DFT results

Formula & Space group & Theory & Result \\
\hline
SrB$_2$O$_4$ & C2 & HSE06 & calculated band gap E$_g$ 6.95 eV \\
LiCr2O4 & P2/m & r²SCAN+U & crystallographic density D$_x$ 4.68 g cm⁻³; E$_{compound}$ − E$_{competing}$ phases 140 meV/atom; electronic density of states at the Fermi level N(E$_F$) 0.40 per eV per atom \\
URh2Sn & I4/mmm & r²SCAN & net magnetic moment μ 0.66 Bohr magnetons per atom \\
yttrium copper aluminum germanide (Y$_3$CuAl$_3$Ge$_2$) & P-62m & r²SCAN & volume 19.6 Å^3/atom \\
Ca(BF$_4$)F & I-4m2 & HSE06 & net magnetic moment μ 0.00 Bohr magnetons per atom \\
Sr4Fe2O7 & C2/m & r²SCAN+U & maximum local magnetic moment 3.71 Bohr magnetons; magnetisation μ$_{0M}$ 0.00 T; lowest energy among non-FM spin configurations, referenced to FM -234.8 meV per magnetic atom \\
calcium cobalt oxide (CaCoO$_3$) & P2$_1$/c & r²SCAN+U & volume 10.7 Å^3/atom \\
Mg2VWO6 & P1 & r²SCAN+U fit to orders, mean field & Curie temperature T$_C$ in the mean-field approximation (energy-mapping method) 101 K \\
RhNbO4 & Cmm2 & r²SCAN & volume 11.2 Å^3/atom \\
Cs4HgBi2 & C2/m & r²SCAN+rVV10 & net magnetic moment μ 0.00 Bohr magnetons per atom \\
niobium vanadium germanide (NbV$_6$Ge$_6$) & P6/mmm & r²SCAN & E$_{form}$ -0.38 eV per atom \\
PoSe$_2$ & C2/m & r²SCAN+D4 & energy per unit area required to peel a layer from the bulk 17.5 meV/Å² \\
CaCdPb intermetallic & P-62m & PBE & E$_{form}$ -0.40 eV per atom \\
ThCr2Si2-type GdIr$_2$Si$_2$ & - & r²SCAN & K$_0$ 184 GPa \\
Ag2PdF6 & P-31m & r²SCAN & crystallographic density D$_x$ 5.68 g cm⁻³; atomisation energy per atom 3.12 eV per atom \\
CeK₂F₆ & P3̄m1, No. 164 & r²SCAN & volume 16.8 Å^3/atom \\